Calculations on S substituting for As in Si3As4 in P-43m (1/16 substitution) with SCAN (remark: doubtful: it includes the strain energy of another functional's geometry) yield a substitution energy E_sub of 0.23 eV.
Calculations on Bi substituting for Hf (site 1 of 2) in ordered Hf0.75Zr0.25O2 in Pmm2 (1/6 substitution) with GGA-PBEsol (remark: doubtful) yield a substitution energy E_sub of 8.18 eV.
Calculations on Mg substituting for Be in anti-bixbyite Be3P2 (1/24 substitution) with LDA (remark: doubtful: it includes the strain energy of another functional's geometry) yield a substitution energy E_sub of -0.08 eV.
Calculations on Ge substituting for Al in zinc-blende AlP in F-43m (1 in 16) with PET-OMat-S (machine-learned potential) yield a substitution energy E_sub of 1.40 eV.